Crystal & System & Theory & Remark & Si 2p binding energy shift relative to defect-free bulk in the initial-state approximation (single atom 2.3 Å from the defect centre) [eV] & Si 2p ΔBE (initial state, defective minus perfect crystal, 2-atom average at 2.4 Å from the defect center) [eV] & Si 2p ΔBE (initial state, defective minus perfect crystal, 2-atom average at 2.5 Å from the defect center) [eV] & Si 2p binding energy shift relative to defect-free bulk in the initial-state approximation (single atom 2.8 Å from the defect centre) [eV] & Si 2p binding energy shift relative to defect-free bulk in the initial-state approximation (single atom 3.6 Å from the defect centre) [eV] \\
\hline
4H-silicon carbide & W in an interstitial position, 4H phase, in the +4 charge state & r²SCAN & such values missed their lab check; the frozen core may make Si's shifts 10 to 20% too large & 2.21 & 2.34 & 2.21 & 1.73 & 1.54 \\